Computed values

crystal & symmetry & system & functional & remark & result \\
\hline
CaLa$_2$Te$_3$ & P$\bar{3}$m1, No. 164 & - & r²SCAN+SOC & - & D(E) averaged from about 0.2 eV below to about 0.2 eV above E$_F$ 0.454 states/eV per atom \\
LaPtGa$_2$ (100) surface & Cmcm, No. 63 & 8.7-Å-thick slab & optB88-vdW & - & D(E) averaged from about 0.2 eV below to about 0.2 eV above E$_F$ 0.699 states/eV per atom \\
TaSe$_2$ (tantalum diselenide) & R$\bar{3}$m, No. 166 & - & r²SCAN+rVV10 & - & D(E) averaged from about 0.2 eV below to about 0.2 eV above E$_F$ 0.529 states/eV per atom; average Fermi velocity 5.073 10⁵ m/s \\
CaPtAl & P4/nmm & (100) surface, 4.2 Å film & HSE06 hybrid DFT & doubtful & D(E) averaged from about 0.2 eV below to about 0.2 eV above E$_F$ 0.432 states/eV per atom \\